Computed values

[r2SCAN meta-GGA] amorphous In-Zn oxide (In:Zn = 2:1), In atom (neighbours O at 2.00, 2.13, 2.15, 2.17 and 2.17 Å; nearest metal Zn at 2.98 Å; 4.38 Å from the defect) at an O vacancy holding one H (charge 0; as H on metal; the missing O was bonded to 3 In; nearest metals In at 2.1 Å, In at 2.2 Å, In at 2.8 Å, In at 2.9 Å and In at 3.5 Å) (remark: a learned potential made the glass; the structure isn't a minimum in HSE06; this form is never the stable one in HSE06): spin-up minus spin-down s-electron count in the atomic PAW sphere = -0.001 electrons, atomic p spin population (PAW sphere) = -0.001 electrons, l = 2 spin population in the atom's PAW augmentation sphere = 0.000 electrons
[TASK] interstitial O near the interface of amorphous Al2O3 on amorphous InGa3Zn2O8, 0.8 Å into the amorphous InGa3Zn2O8 from interface 1, bonded to 1 O + 1 Zn at charge +1, bonded to 1 Al + 1 Ga + 1 Zn at charge -2 (remark: one site in one model; the glass itself may hold the carrier; includes a wider rearrangement of the stack; the defect moves or rebonds away from this site; not converged with the cell's size; its depth differs with its charge; the same calculation in HSE06 missed its lab check): E(0/-2) − E_V, with E_V of amorphous InGa₃Zn₂O₈ = 0.96 eV
[r2SCAN+rVV10] CF₂ adsorbed on AlN(101̄0) with one NH₂ on each top Al and one H on each top N, coverage 1.08 per nm², intact (remark: at best metastable, as a reacted form is lower in r2SCAN+rVV10): shortest C_ads–N_surf bond distance = 1.52 Å, minimum H-bond length, surface N-H···F (H···acceptor distance) = 2.15 Å, largest change in d(C–F) from the free to the adsorbed molecule = 0.129 Å
[DD-r2SCAN] bixbyite Y₂O₃, substitutional iron on the yttrium site, on the Y site with 6 O neighbours at a mean 2.28 Å, net spin 3 μB at charge +2 and 4 μB at charge +1 (remark: the host also self-traps holes; such barriers missed their lab check, and real ones can be far lower): ΔE_b for hole capture, q = +1 (classical, from potential energy curves along the configuration coordinate) = 0.00 eV, Marcus barrier for hole capture in charge state +1 = 0.00 eV
[r2SCAN+rVV10] hexagonal wurtzite ZnO(0001) slab between the Hf-terminated (111) surfaces of two HfN electrodes shorted together, 8 cation planes thick, rock-salt HfN strained to fit the film, single domain, at the interface that the polarization points away from (remark: not checked against measurements; an interface reacted): height of the first electrode layer above the film's outermost cations = 3.99 Å, buckling of the first electrode layer = 0.00 Å, net Bader charge on the half of the electrode adjacent to the interface = 14.84 e/nm², average net Bader charge of the outermost O in the film = -1.33 e, signed distance from the film's outermost cation plane to its outermost oxygen atom (outward positive) = 3.04 Å
[r2SCAN-D4/SMD//B3LYP-D4] wet chemical oxidation of the Si-Si bond of SiH(SiH₃)₂-SiH₃ (Si cluster model) with aqueous H₂O₂, 2 further explicit waters, etchant at 1 mol/L, an alternative to the lowest path found, one-step oxidation (remark: this method missed its lab check): maximum Gibbs energy rise from the reactants or any minimum to a later transition state at 25 °C = 92.4 kJ mol⁻¹
[r2SCAN on HSE06 geometries] 4H-SiC (P63mc), Al on Si's site next to Al on Si's site, 4H polytype, charge -1, spin 1/2, on the hexagonal site of Si and the hexagonal site of Si, about Cs symmetry, nucleus: Si with 4 C at 1.83 to 1.90 Å, 1.83 Å from the atom with the most spin, mean of 2 alike (remark: the isotropic part lacks core polarization): A_iso(²⁹Si) = 17.9 MHz, anisotropic part b of the silicon-29 hyperfine interaction (where A∥ = a + 2b) = -0.16 MHz
[transition-state theory on ωB97M-V//r2SCAN+rVV10] α-cristobalite SiO2(101) with 4.9 single silanols per nm², reaction O-Sb(NMe2)2* + H2S → O-Sb(NMe2)(SH)* + HNMe2 (co-reactant's ligand exchange; following O-H* + Sb(NMe2)3 → O-Sb(NMe2)2* + HNMe2; the grafted Sb is bonded to one O of the surface), 1.63 nm² cell (remark: r2SCAN+rVV10 missed its lab check on barriers): log10(rate/s⁻¹) per free site from the gas at 1 Torr, 100 °C = 0.6, log10(rate/s⁻¹) per free site from the gas at 1 Torr, 200 °C = 0.8, log10(rate/s⁻¹) per free site from the gas at 1 Torr, 300 °C = 1.0, log10(rate/s⁻¹) per free site from the gas at 1 Torr, 400 °C = 1.1, log₁₀ of the first-order rate constant for reaction from the adsorbed state, in s⁻¹, at 100 °C = 6.4, log₁₀ of the first-order rate constant for reaction from the adsorbed state, in s⁻¹, at 200 °C = 7.5
[DFT (PBEsol)] Si(100)-(2×1), with one H on each dimer atom, band of the N-C stretch of CH3 bonded to N (one mode per cell) at the reacting site after the step Si-H* + Hf(NEtMe)4 → Si-NEtMe* + HfH(NEtMe)3, 1.2 nm² cell (remark: not checked against measurements; the product may have lower forms): IR band intensity per simulation cell (electric field along the surface normal) = 22 km/mol
[RPBE on rescaled rev-vdW-DF2 geometries] Nb substituting for one Ni atom at a depth of 0.1 Å in Ni/Si-terminated NiSi(010), axes b < a < c (remark: the same calculation in rev-vdW-DF2 missed its lab check on pure metals): formation energy of substitutional Nb on the Ni site, referenced to solid Nb and ferromagnetic solid Ni = 0.84 eV, energy change on moving the impurity to this site from an equivalent site 5.0 Å below the surface = -0.98 eV
[rev-vdW-DF2 on r2SCAN+rVV10 geometries] one hafnium atom on an unsupported GaSe monolayer with one selenium vacancy on the upper side (remark: not checked against measurements; a trap on the path costs more to leave; from below, a trap on the path costs more to leave; the highest hop lies on one face, not in the crossing; assumes that the spin changes freely; leaving the opening costs more): ΔE‡ for downward passage through the sheet, relative to the landing site on the upper face = 2.15 eV, bottom-to-top penetration barrier (E_b) from the as-landed adsorbed state = 0.13 eV
[r2SCAN+rVV10] initially bare Nb(110), after adsorbing 1.1 S per nm², 0.92 nm² cell (remark: from a provisional projection): mean ICOHP per S–Nb bond, added S with 4 Nb neighbours = -2.72 eV, ICOBI-derived mean bond order of S–Nb bonds formed by added S having 4 Nb in the first coordination shell = 0.47
[PBEsol ΔSCF on r2SCAN+rVV10 geometries] H–Ge(100)(2×1) with one Ge–H bond per dimer atom, surface Ge atom (bonded to H and 2 Ge, and to O of the adsorbate; level with the adsorbate-free surface's top heavy atom) beside reacted RuO4 (split into GeHO3Ru (with GeH from the slab, on Ge) and O (on Ge)), coverage 0.78 per nm² (remark: its lab check passed, but had no case like this; a 3p hole stands in for the 3d one; other products may be lower): Ge 3d5/2 BE (vs. E_vac of the adsorbate-free surface, one-point calibration to experiment) = 34.16 eV, Ge 3d5/2 BE shift from the substrate signal = 0.45 eV
[HSE06 hybrid DFT] rutile TiO2 (P42/mnm), Tc on Ti's site, charge +2, spin 1/2, about C2 symmetry, nucleus: O with 3 Ti at 1.87 to 2.00 Å, 4.6 Å from the atom with the most spin, mean of 4 alike: principal component of A(¹⁷O) with the smallest absolute value = -0.44 MHz, intermediate-magnitude principal value of the ¹⁷O hyperfine tensor = -0.50 MHz, oxygen-17 hyperfine interaction tensor eigenvalue farthest from zero = -1.70 MHz, core correction A_1c to the ¹⁷O Fermi-contact hyperfine coupling = 0.20 MHz
[CCSD(T)//ωB97X-D3(BJ)] gas-phase dissociative electron attachment e⁻ + VCl3(SMe) → VCl2(SMe)⁻ + Cl (remark: not checked against measurements; a large triples correction): thermochemical threshold at 0 K = 1.16 eV
[r2SCAN on HSE06 geometries] monoclinic ZrO₂, complex formed by substitutional magnesium on the zirconium site and substitutional nitrogen on the oxygen site, charge +2, spin 1/2, on the O site with 3 Zr at a mean 2.09 Å, about C1 symmetry, nucleus: N with 2 O at 1.31 to 1.36 Å, 1 Mg at 2.03 Å and 1 Zr at 2.63 Å, part of the defect and with the most spin: e²Qq/h (¹⁴N) = 4.82 MHz, N↑ − N↓ in the atom's Voronoi cell = 0.536 electrons
[a mean-field microkinetic model on r2SCAN+rVV10//rev-vdW-DF2 (worse than guessing on published processes)] Ru grown by thermal ALD on Ru(101̄5) with the Ru(chd)(CO)₃/O₃/H₂ sequence, doses: 10 Pa for 2 s then 100 Pa for 10 s then 100 Pa for 10 s, with 5 s purges, chd: 1,3-cyclohexadiene (remark: this model missed its lab check; every site acts as a step edge in the model; the precursor already loosens a ligand as it lands; the model has no sink for the precursor's carbon, so any that stays limits growth; saturation is unsure, as dense layers rebuild the surface; no growth of Ru; that may be false, as this functional puts deposition too far uphill; a gap in growth may be false, as a full layer can jam in the model): net Ru atom uptake per ALD cycle at 100 °C = 0.047 atoms/nm²
[ωB97M-V/SMD//B3LYP-D4] intermediate in the aqueous cleavage of the Si-O bond of Si(OH)3-OH by acid hydrolysis with H3O⁺, 2 further explicit waters, etchant at 1 mol/L, associative path; at this point: adduct: bond order (Wiberg) of the Si–O linkage to the departing fragment = 0.41, IAO-derived charge of the silicon center = 1.91 e, leaving O atom charge (IAO) = -0.70 e
[rev-vdW-DF2] single I atom on the Rh(111) surface bearing 1.9 CH3C5H4 per nm², 1.57 nm² cell (remark: this method missed its lab check on clean surfaces): ΔE_ads (negative for stable adsorption) = -3.34 eV
[r2SCAN on PBEsol geometries] Al (Fm-3m), randomly placed Mo atoms on Al sites, 5.8 per 100 lattice sites: rough proportion of the projected density of states (PDOS) at the Fermi energy due to aluminum = 55 %, rough proportion of the projected density of states (PDOS) at the Fermi energy due to molybdenum = 46 %
[r2SCAN meta-GGA] In₂O₃ (amorphous), O atom (bonded to 3 In; to 4 In without the defect; 3.64 Å from the defect) at an O vacancy with one H 2.5 Å away (charge -1; as H on metal; the missing O was bonded to 3 In; the metals nearest to the vacant site are In at 1.7 Å, In at 2.0 Å, In at 2.5 Å, In at 3.3 Å and In at 4.0 Å) (remark: such values missed their lab check; a learned potential made the glass; it may ionize in a larger cell; metals trap two of the electrons, and in HSE06 such forms are almost never as stable as charge +1; the sign means little, as η is near 1): electric quadrupole coupling constant C_Q of the O-17 nucleus = 3.60 MHz, η (EFG) = 0.91
[r2SCAN+rVV10] a rearranged form of amorphous Ta2O5 with OH, after adsorbing 0.8 HCl per nm², 1.27 nm² cell (remark: one patch of a glass that a learned potential made; the starting surface has a lower form): avg. Bader partial charge, added Cl on 1 Ta = -0.70 e, mean bonded Cl-Ta interatomic distance, added Cl attached to 1 Ta = 2.499 Å
[r2SCAN-D4//ωB97X-D3(BJ)] gas-phase abstraction SiH(N(CH3)2)3 + OH → SiH(N(CH2)(CH3))(N(CH3)2)2 + H2O: ΔH of reaction at 298 K = -116.4 kJ mol⁻¹
[r2SCAN meta-GGA] CoSi (P2₁3), free-standing (110) nanofilm (thickness 0.62 nm), 12 atomic layers, both faces Si-terminated and cut 0.58 Å above the next Co/Si layer, with 3.7 O atoms/nm² adsorbed in an ordered layer on the top face (remark: this method missed its lab check on elements' work functions; magnetic here, unlike the bulk, perhaps spuriously): (Φ_top + Φ_bottom)/2 = 5.47 eV